bare Pt(111) surface, reaction hexyne → C6H9* + H* (by C-H scission; hexyne = 3-hexyne), 1.07 nm² surface unit cell; r2SCAN+rVV10 (remark: its electronic state is in doubt); C-H distance at the transition state (a bond that the reaction breaks) 1.53 Å; lower bound on the transition state's imaginary frequency 935 cm-1; zero-point correction to the transition-state energy (relative to the separated reactants) -0.14 eV
bare Mo(110) surface, reaction tBuCOOH → C5H9O2* + H* (by C-H scission; tBuCOOH = pivalic acid), 1.12 nm² surface unit cell; r2SCAN+rVV10; C-H distance at the transition state (a bond that the reaction breaks) 1.63 Å; lower bound on the transition state's imaginary frequency 958 cm-1
bare Ru(0001) surface, reaction SiMe3(NEt2) → C7H18NSi* + H* (by C-H scission; SiMe3(NEt2) = (diethylamino)trimethylsilane), 1.01 nm² surface unit cell; r2SCAN+rVV10; C-H distance at the transition state (a bond that the reaction breaks) 1.43 Å; lower bound on the transition state's imaginary frequency 858 cm-1; zero-point correction to the transition-state energy (relative to the separated reactants) -0.19 eV
bare W(110) surface, reaction Ru(chd)(CO)3 → C9H7O3Ru* + H* (by C-H scission; Ru(chd)(CO)3 = tricarbonyl(1,3-cyclohexadiene)ruthenium), 1.13 nm² surface unit cell; r2SCAN+rVV10; C-H distance at the transition state (a bond that the reaction breaks) 1.71 Å; lower bound on the transition state's imaginary frequency 673 cm-1
otherwise H-covered Si(001)-2×1 with unrebonded SB steps, reaction CH3* + H* → CH4(g) (recombinative desorption) at two neighbouring atoms of a step's edge (Ge-CH3 and Ge-H), 4.73 nm² cell; r2SCAN+rVV10; C-H distance at the transition state (a bond that the reaction forms) 1.40 Å; Ge-C distance at the transition state (a bond that the reaction breaks) 2.24 Å; Ge-H distance at the transition state (a bond that the reaction breaks) 1.90 Å; lower bound on the transition state's imaginary frequency 1261 cm-1
bare Co(0001) surface, reaction hexyne → C6H9* + H* (by C-H scission; hexyne = 3-hexyne), 0.84 nm² surface unit cell; r2SCAN+rVV10; C-H distance at the transition state (a bond that the reaction breaks) 1.59 Å; lower bound on the transition state's imaginary frequency 973 cm-1; zero-point correction to the transition-state energy (relative to the separated reactants) -0.18 eV
bare Cu(111) surface, reaction Hf(MeCp)2Me(OMe) → C14H19HfO* + H* (by C-H scission; Hf(MeCp)2Me(OMe) = methoxo(methyl)bis(methylcyclopentadienyl)hafnium), 1.48 nm² surface unit cell; r2SCAN+rVV10; C-H distance at the transition state (a bond that the reaction breaks) 1.70 Å; lower bound on the transition state's imaginary frequency 883 cm-1; zero-point correction to the transition-state energy (relative to the separated reactants) -0.17 eV
clean TiN(100) surface, reaction Et2S → C4H9S* + H* (by C-H scission, on the surface's metal atoms; Et2S = diethyl sulfide), 1.16 nm² surface unit cell; r2SCAN+rVV10; C-H distance at the transition state (a bond that the reaction breaks) 1.67 Å; lower bound on the transition state's imaginary frequency 966 cm-1
otherwise clean GaN(11-20), reaction C2H5* + H* → C2H6(g) (recombinative desorption) at two bonded surface atoms (Ga-C2H5 and N-H), 1.14 nm² cell; r2SCAN+rVV10; C-H distance at the transition state (a bond that the reaction forms) 1.45 Å; Ga-C distance at the transition state (a bond that the reaction breaks) 2.16 Å; N-H distance at the transition state (a bond that the reaction breaks) 1.36 Å; lower bound on the transition state's imaginary frequency 1586 cm-1